{"formula": "rutile SnO2", "sg": "P42/mnm", "case": "S on O's site, net spin 0 μB at charge +2 and 1 μB at charge +1, in a metastable form at charge +2", "xc": "HISS", "remark": "one charge is never the lowest (negative U); a lower electronic state was found; from an extrapolated curve; such values missed their lab check", "reorganization energy in charge state +1, from the optimized geometry of charge state +2 [eV]": 3.28}
{"formula": "amorphous multicomponent oxide with In, Ga and Zn cations in a mole ratio of 1:3:6", "case": "H atom (neighbours Zn at 1.57 Å (which has 3 O), Zn at 1.88 Å (4 O); nearest O at 2.35 and 2.83 Å) at interstitial H (charge -1; as H on metal; nearest metals Zn at 1.6 Å, Zn at 1.9 Å, Zn at 2.7 Å, Ga at 2.9 Å and Zn at 3.3 Å)", "xc": "r2SCAN meta-GGA", "remark": "such values missed their lab check, which had only other elements; a learned potential made the glass; usually not the lowest form at this charge; includes a lasting rearrangement of the glass", "²H quadrupole coupling constant C_Q [MHz]": 0.065, "asymmetry parameter of the nuclear quadrupole interaction": 0.32}
{"formula": "adsorbate-free β-Ga₂O₃(010)", "case": "surface Ga atom (bonded to H and 3 O; 0.2 Å above the adsorbate-free surface's top heavy atom) beside reacted SiH3(NiPr2) (split into C6H16NSi (on Ga and O) and H (on Ga)), at a coverage of 0.73/nm²", "xc": "PBEsol ΔSCF on r2SCAN+rVV10 geometries", "remark": "its lab check passed, but had no case like this; the surface is metastable, as it has a lower form; its calibration, in a metal, may not carry over; other products may be lower", "Ga 2p3/2 BE (vs. E_vac of the adsorbate-free surface, one-point calibration to experiment) [eV]": 1122.74}
{"formula": "a-Ga-Zn-O (cation ratio Ga:Zn = 1:5)", "case": "Zn atom (bonded to 4 O; to 3 O without the defect; 2.37 Å from the defect) at an O vacancy (charge +2; the missing O was bonded to 4 Zn; nearest metals Zn at 2.1 Å, Zn at 2.4 Å, Zn at 2.6 Å, Zn at 3.0 Å and Ga at 3.2 Å)", "xc": "LAK on r2SCAN geometries", "remark": "such values missed their lab check; a learned potential made the glass; includes a lasting rearrangement of the glass", "C_Q(⁶⁷Zn) [MHz]": 23.2}
{"formula": "HBr adsorbed on graphite(0001)", "case": "molecular adsorption, coverage 0.77 nm⁻²", "xc": "r2SCAN+rVV10", "remark": "not checked against measurements", "binding energy to the surface (negative if bound) [eV]": -0.19}
{"formula": "amorphous multicomponent oxide with In, Ga and Zn cations in a mole ratio of 2:1:3", "case": "O atom (neighbours Ga at 1.84 Å (which has 4 O), Zn at 2.03 Å (4 O), In at 2.17 Å (6 O), In at 2.20 Å (6 O)), quenched, defect-free, sample ID 3", "xc": "HSE06 ΔSCF on r2SCAN geometries", "remark": "not checked against measurements; a learned potential made the glass", "EB(O 1s) − ⟨EB(O 1s, defect-free film)⟩ [eV]": 0.07}
{"formula": "oxygen vacancy in amorphous In–Ta–O (In:Ta = 5:1)", "case": "site-averaged value", "xc": "HSE06 (relaxed in HSE06) + transition-state theory with r2SCAN prefactors", "remark": "a learned potential made the glass; not checked against measurements; leaves out hops that are too fast for the theory, which lowers the mean", "log10 of the vacancy hop rate (s⁻¹), lowest-barrier hop, charge state +2, 100 °C": 3.7, "log10 of the vacancy hop rate (s⁻¹), lowest-barrier hop, charge state +2, 250 °C": 6.3, "log10 of the vacancy hop rate (s⁻¹), lowest-barrier hop, charge state +2, 400 °C": 7.3}
{"formula": "(101)-oriented alpha-cristobalite SiO₂ with 4.9 Q3 Si-OH surface sites per nm²", "case": "band of the bend of OH bonded to Si (the 2nd highest in wavenumber of 3 such; 2 modes per cell) at the reacting site after the step Si-O-H* + HfCl4 → Si-O-HfCl3* + HCl (earlier: SiCl4 binds at O-H and loses Cl as HCl, then H2O replaces the grafted group's Cl with OH, releasing HCl (three times)), 1.6 nm² supercell", "xc": "rev-vdW-DF2", "remark": "not checked against measurements; the product may have lower forms", "infrared band strength per cell for out-of-plane polarisation [km/mol]": 89}
{"formula": "isolated Ir adatom at the B-type step (triangular microfacet) on Zr(0001)", "xc": "transition-state theory on RPBE with PBEsol's prefactor", "remark": "the same calculation in r2SCAN+rVV10 missed its lab check on barriers; the program warned about an electronic state; the slab's magnetism may be an artefact; the prefactor is assumed, and may be tenfold off", "per-path rate constant for interlayer exchange down the step at 25 °C [s⁻¹]": 380000, "per-path rate constant for interlayer exchange down the step at 100 °C [s⁻¹]": 9.1e+06, "per-path rate constant for interlayer exchange down the step at 250 °C [s⁻¹]": 3.4e+08, "per-path rate constant for interlayer exchange down the step at 400 °C [s⁻¹]": 2.5e+09}
{"formula": "amorphous In-Zn oxide (In:Zn = 1:5)", "case": "O atom (bonded to 4 Zn; 2.76 Å from the defect) at an O vacancy with one H 4.0 Å away (charge -1; as H on metal; the missing O was bonded to 4 Zn; the metals nearest to the vacant site are In at 1.9 Å, Zn at 2.0 Å, Zn at 2.0 Å, Zn at 2.0 Å and In at 3.2 Å)", "xc": "r2SCAN meta-GGA", "remark": "not checked against measurements; a learned potential made the glass; it may ionize in a larger cell; metals trap two of the electrons, and in HSE06 such forms are almost never as stable as charge +1; without the cell's charged background, about 0.2 eV higher per unit of positive charge; with the core hole its sign may differ", "O 1s binding energy shift in the initial-state approximation, relative to the O mean in the pristine film [eV]": 0.39, "O 1s binding energy shift in the initial-state approximation, relative to the same atom without the defect [eV]": 0.31}
{"formula": "bare Mo(110) surface", "case": "C atom (bonded to 3 H and C; one of 6 alike) of intact adsorbed SiH2(NHtBu)2, at a coverage of 0.65/nm²", "xc": "r2SCAN ΔSCF on r2SCAN+rVV10 geometries", "remark": "not checked against measurements; at best metastable, as a reacted form is lower", "core-level C 1s binding-energy shift (relative to C bonded to 3 H and C in gaseous SiH2(NHtBu)2, after adding the adsorbate-free surface's work function) [eV]": -0.87, "initial-state part of the C 1s shift (relative to C bonded to 3 H and C in gaseous SiH2(NHtBu)2, after adding the adsorbate-free surface's work function) [eV]": 1.46, "final-state (screening) part of the C 1s shift (relative to C bonded to 3 H and C in gaseous SiH2(NHtBu)2, after adding the adsorbate-free surface's work function) [eV]": -2.33}
{"formula": "bare Ti(0001) surface", "case": "O atom (in OH; bonded to H, and to 3 Ti of the surface) of reacted acetic acid (split into C2H3O (on Ti) and OH (on Ti)), at a coverage of 0.84/nm²", "xc": "r2SCAN+rVV10", "remark": "other products may be lower", "oxygen–hydrogen bond length [Å]": 0.96, "closest O–Ti contact distance to the surface [Å]": 2.07, "largest O(adsorbate)–Ti(surface) bond distance [Å]": 2.12, "height z (z = 0 at the top heavy atom of the adsorbate-free surface) [Å]": 1.3}
{"formula": "gaseous SnCl3(OEt)", "case": "name: trichloro(ethoxo)tin", "xc": "binary-encounter-Bethe (BEB) theory on G0W0 levels//ωB97X-D3(BJ)", "remark": "not checked against measurements", "Maxwellian-averaged ionization rate coefficient at an electron temperature of 2 eV [m³/s]": 2.9e-16, "Maxwellian-averaged ionization rate coefficient at an electron temperature of 3 eV [m³/s]": 3.1e-15, "Maxwellian-averaged ionization rate coefficient at an electron temperature of 5 eV [m³/s]": 2.4e-14, "Maxwellian-averaged ionization rate coefficient at an electron temperature of 10 eV [m³/s]": 1.4e-13}
{"formula": "SiH₃Cl* on Ni/Si-terminated NiSi(111) bearing 1.9 pre-adsorbed N,N′-dimethylacetamidinate (Me-amd) ligands per nm²", "case": "1.54 nm² cell, Me-amd: N,N'-dimethylacetamidinate", "xc": "rev-vdW-DF2", "remark": "an adsorbed state may be short-lived; the search may have missed a lower arrangement of the layer", "net Bader charge of the adsorbate [e]": -0.07, "ΔΦ (after minus before adsorption) [eV]": 0.08, "ω_max of the adsorbate (harmonic) [cm^-1]": 2216}
{"formula": "BP (space group F-43m) doped with C to 1.3×10²¹ cm⁻³ (3.12% substitution of B)", "case": "neutral dopants in a periodic supercell, undoped r2SCAN lattice parameters, without SOC", "xc": "HSE06 on r2SCAN geometries", "remark": "this method missed its lab check; the mass is rough, as the band is strongly mixed", "optical effective mass of electrons m*_opt [m_e]": 0.417, "bare free-carrier plasmon energy [eV]": 2.10}
{"formula": "aluminum arsenide", "sg": "#216", "case": "(111)[112̄] shear test under a steady hydrostatic tensile preload of 2 GPa, otherwise free to deform, stress and strain zeroed after preloading", "xc": "DFT (PBEsol)", "true stress in shear at 1.4% strain [GPa]": 0.44, "true stress in shear at 3.5% strain [GPa]": 1.06, "true stress in shear at 7% strain [GPa]": 1.98, "true stress in shear at 10.5% strain [GPa]": 2.77, "true stress in shear at 14% strain [GPa]": 3.43, "true stress in shear at 17.5% strain [GPa]": 3.97}